First-principles data

Formula; Space group; System; Functional; Remark; Result; measured
fcc copper(001); -; film thickness 10.9 Å; LDA; -; density of electronic states g(E) within roughly 0.2 eV on either side of the Fermi level 0.301 states/eV per atom; -
Sr2Li2AlSn; P63mc; -; SevenNet-l3i5 (machine-learned potential); -; bulk modulus B 25 GPa; -
tetragonal BaO2; I4/mmm; (001) surface, 3.4 Å film; PBEsol; -; electron affinity χ 1.8 eV; -
tantalum; Im3̄m; neutral interstitial oxygen atom (Oᵢ), 32-atom supercell, elemental reference states; r2SCAN; -; E_form -4.1 eV; -
Al₃GaAs₄ (aluminum gallium arsenide); P4̄3m; -; PBEsol; -; calculated Eg 1.1 eV; Ga0.25Al0.75As (alloy, F-43m): band gap = 2.0 eV (300 K, indirect, Schottky barrier photoresponse)
TaVNb2O10; Cm; -; PBEsol; doubtful: the cell and its end members may not have kept one structure; TaNbO₅–VNbO₅ mixing energy (C2/m endmembers as reference) 17.62 meV atom⁻¹; -
wolframite nickel tungstate(001); -; film thickness 9.9 Å; PBE+U; -; net magnetization 0.3 μ_B/atom; -
TiSnO₄ (titanium tin oxide); Cmmm; zirconium incorporated on the titanium sublattice (ZrTi), 1/4 substitution; HSE06+D3(BJ); -; "calculated largest spacing between adjacent energy levels near the Fermi level 3.536 eV; calculated energy separation between the highest filled and lowest empty states 3.536 eV"; -